DFT results

compound & case & method & remark & result \\
\hline
CH3CH2OH* → CH3CH2O* + H* on Ru(0001) precovered with 5.9 Cl/nm² & 1.02 nm² cell & harmonic transition-state theory on optB88-vdW//rev-vdW-DF2 & the same calculation in rev-vdW-DF2 missed its lab check on clean surfaces' barriers & log10 of the forward rate constant in s⁻¹ (200 °C) 4.1; log10 of the forward rate constant in s⁻¹ (300 °C) 5.7; log10 of the forward rate constant in s⁻¹ (400 °C) 6.8; log10 of the backward rate constant in s⁻¹ (300 °C, per site at unit coverages) 6.0 \\
reaction Ir(acac)(CO)2* + H* → Ir(CO)2* + Hacac* on Ir(211) precovered with 5.5 H per nm² & 1.82 nm² cell, Hacac: acetylacetone (enol), acac: acetylacetonate & harmonic transition-state theory on rev-vdW-DF2 & this method missed its lab check on clean surfaces' barriers; an adsorbed state may be short-lived; the barrier may be too low, as DFT didn't follow the whole path; DFT didn't follow the whole path; may be too fast, as any rise to the separated fragments isn't counted & log10 of the forward rate constant in s⁻¹ (200 °C, per site at unit coverages) 1.5; log10 of the forward rate constant in s⁻¹ (300 °C, per site at unit coverages) 3.6; log10 of the forward rate constant in s⁻¹ (400 °C, per site at unit coverages) 5.1 \\
elementary step MoOCl3* → MoCl3* + O* on O-covered Mo(110) with 10.7 preadsorbed O atoms per nm² & 1.12 nm² cell & harmonic transition-state theory on r2SCAN+rVV10//rev-vdW-DF2 & the same calculation in rev-vdW-DF2 missed its lab check on clean surfaces' barriers; the layer rearranges into a higher form than its reference, and a lower one may exist; an adsorbed state may be short-lived; it may split as it lands; a ligand has nearly left the adsorbed molecule; the layer has a lower arrangement that the search missed; the barrier may be far too high, as the path may not begin at the reactant's lowest pose; only an estimate, as no saddle converged; may be too fast, as any rise to the separated fragments isn't counted & log10 of the forward rate constant in s⁻¹ (200 °C) -6.6; log10 of the forward rate constant in s⁻¹ (300 °C) -3.2; log10 of the forward rate constant in s⁻¹ (400 °C) -0.8 \\
the reaction Hf(NH3)Cl4* → Hf(NH3)Cl3* + Cl* on Hf/N-terminated HfN(100) & - & harmonic transition-state theory on rev-vdW-DF2 & this method missed its lab check on barriers & log10 of the forward rate constant in s⁻¹ (200 °C) 2.6; log10 of the forward rate constant in s⁻¹ (300 °C) 4.4; log10 of the forward rate constant in s⁻¹ (400 °C) 5.6; log10 of the backward rate constant in s⁻¹ (300 °C, per site at unit coverages) 9.9 \\